DFT results

We ran DD-RSH-CAM on LiAuC₂ (space group P6̄m2) and found that its calculated band gap Eg is 2.72 eV.

We ran DFT-LDA on Hf₂WCu (space group P4/mmm) and found that its volume per atom is 16.7 Å³ per atom.

We ran DFT (PBEsol) on MnFe3Co2Ni2 (space group C222) (remark: doubtful) and found that its average distance between Fe and its 12 nearest neighbours is 2.466 Å.

We ran HISS on CsLiMgO₂ (space group C2/m) and found that its calculated Eg (direct) is 6.088 eV.

We ran HSE06+D3(BJ) on Sc₂CF₂ (space group P3̄m1) (remark: without LO-TO splitting) and found that its top zone-centre optical mode is 688 1/cm.

When TaRh (space group P4/mmm) is calculated with PET-OMAD-S (machine-learned potential), the arithmetic mean of the Voigt and Reuss shear moduli is 81.04 GPa, the E_VRH is 218.0 GPa, the elastic constant C11 is 379.7 GPa, the elastic constant C12 is 117.1 GPa, the elastic constant C13 is 187.0 GPa and the elastic constant C33 is 380.7 GPa.

When ZrTiPt₂Si₂ (space group P4̄m2) (-3% biaxial strain in the (001) plane) is calculated with PET-OMAD-S (machine-learned potential), the min. optical phonon freq. at Γ (imag. as negative) is 100.7 1/cm.

We ran DFT (PBEsol) on Cd5Se3Te2 (space group R3m) (-0.75% uniaxial strain along [0001]) and found that its volume per atom is 30.4 Å³ per atom.

When SnGe2C (space group R3m) is calculated with PET-OMAD-S (machine-learned potential), the arithmetic mean of the Voigt and Reuss shear moduli is 50.95 GPa, the E_VRH is 128.3 GPa, the elastic constant C11 is 166.6 GPa, the elastic constant C12 is 52.31 GPa, the elastic constant C13 is 41.71 GPa and the elastic constant C33 is 193.5 GPa.

When Mg₃Hf₂Ru (space group P4/mmm) is calculated with DFT (r2SCAN), the volume per atom is 20.3 Å³ per atom.

When GaAlSb₂ (space group P2/m) is calculated with DFT (r2SCAN), the ΔEf is -0.12 eV atom⁻¹.

We ran DFT (r2SCAN) on ScRhCuSi (space group F4̄3m) (on the lattice of ScRhCuAl) and found that its electronic DOS in a window of about ±0.2 eV centered on the Fermi energy is 0.510 states/eV per atom, its ⟨vF⟩ is 4.542 10⁵ m/s, its Drude ħω_p (rms average over x, y and z) is 4.376 eV and its direction-averaged ρλ is 12.25 10⁻¹⁶ Ω m².